Calculations on the Fe-Rh-Al-Ga compound Fe2Rh6AlGa3 in I4mm with hybrid DFT (HSE06) yield an energy of formation of -0.89 eV per atom.

With PET-OMat-S (machine-learned potential), we obtain for the La-Pt-Ni-Al compound LaPtNiAl in R3m an energy of formation of -0.84 eV per atom.

Calculations on NaKSeS in P3m1 with MS2 yield an energy of formation of -0.91 eV per atom.

Calculations on Rb6OPo2 in P-3m1 with rev-vdW-DF2 (remark: doubtful: it includes the strain energy of another functional's geometry) yield an energy of formation of -1.02 eV per atom.

Calculations on Mg3PCl3 in Pm with DFT (r2SCAN) yield an energy of formation of -1.56 eV per atom.

Calculations on Ba2SrB2O6 in C2/m with DFT (PBEsol) yield an energy of formation of -2.89 eV per atom.

With PET-OMat-S (machine-learned potential), we obtain for hafnium nickel silicide (HfNiSi) in P4/nmm an energy of formation of -0.81 eV per atom.

With r²SCAN+D3(BJ)-ATM, we obtain for vanadium molybdenum oxide (VMoO5) in P4/n an energy of formation of -2.33 eV per atom.

With r²SCAN+D3(BJ), we obtain for silver indium chloride (AgInCl4) in I-4 (remark: doubtful: it includes the strain energy of another functional's geometry) an energy of formation of -1.09 eV per atom.

With DFT (r2SCAN), we obtain for Cs6OPo2 in P-3m1 an energy of formation of -1.17 eV per atom.

With PBEsol+D3(BJ), we obtain for magnesium mercury zinc selenide (Mg2HgZn5Se8) in P3m1 an energy of formation of -0.62 eV per atom.

Calculations on the La-Sc-Ir compound LaScIr in P4/nmm with hybrid DFT (HSE06) yield an energy of formation of -0.77 eV per atom.

Calculations on Ba3GeSn2O9 in P-3m1 with SevenNet-0 (machine-learned potential) yield an energy of formation of -2.19 eV per atom.

Calculations on gallium aluminum phosphide (GaAl2P3) in Cmc2_1 with DFT (LDA) yield an energy of formation of -0.53 eV per atom.

Calculations on Fe2Co3 in I4/mmm with MS1 (remark: doubtful: it includes the strain energy of another functional's geometry) yield an energy of formation of -0.25 eV per atom.

With r²SCAN+D3(BJ)-ATM, we obtain for calcium magnesium phosphide (CaMg5P4) in P-3m1 (remark: doubtful: it includes the strain energy of another functional's geometry) an energy of formation of -0.97 eV per atom.

Calculations on the Cu-Pt-Ga compound Cu3PtGa4 in P4/mmm with r²SCAN+SOC yield an energy of formation of -0.09 eV per atom.

Experimentally, NbCr2 (Fd-3m) has a formation enthalpy of -5 kcal/mol, or -0.0723 eV/atom (298 K). Calculations on cubic Laves phase NbCr2 with DFT (PBEsol) yield an energy of formation of -0.03 eV per atom.

Calculations on lanthanum gallium germanide (LaGa2Ge2) in I4/mmm with PET-OMAD-S (machine-learned potential) yield an energy of formation of -0.36 eV per atom.

With DFT (r2SCAN), we obtain for Ca8CdPd3 in P422 an energy of formation of -0.43 eV per atom.

With TM, we obtain for the Ca-Au-Ni compound Ca2AuNi2 in Immm (remark: doubtful: it includes the strain energy of another functional's geometry) an energy of formation of -0.22 eV per atom.

With SevenNet-l3i5 (machine-learned potential), we obtain for Zn2OS in Cm an energy of formation of -1.04 eV per atom.

Calculations on Zn3CdAs4P4 in P1 with PET-MAD-S 1.6 (machine-learned potential) yield an energy of formation of -0.14 eV per atom.

With MACE-MPA-0 (machine-learned potential), we obtain for LaNi2SbC in Cmcm an energy of formation of -0.34 eV per atom.

With DFT (LDA), we obtain for Cs2LiAgThO4 in Cm (remark: doubtful: it includes the strain energy of another functional's geometry) an energy of formation of -2.26 eV per atom.

Calculations on magnesium zinc oxide (MgZn2O3) in P3m1 with DFT (LDA) yield an energy of formation of -2.09 eV per atom.

Calculations on the Mn-Fe-Al compound Mn3FeAl4 in P4/mmm with hybrid DFT (HSE06) (remark: doubtful: it relaxed to a cell whose proportions differ from the given one's by over 8%) yield an energy of formation of -0.11 eV per atom.

With r²SCAN+SOC, we obtain for hafnium titanium silicide (HfTiSi) in I4/mmm an energy of formation of -0.76 eV per atom.

Calculations on Al5PAs4 in I-4m2 with DFT (r2SCAN) yield an energy of formation of -0.65 eV per atom.

Calculations on TiRh5 in Cmmm with r²SCAN+SOC yield an energy of formation of -0.44 eV per atom.

With OFR2, we obtain for LaGeAl3 in I4mm an energy of formation of -0.43 eV per atom.

With DFT (r2SCAN), we obtain for Ag3SbS2Se2 in C2 an energy of formation of -0.18 eV per atom.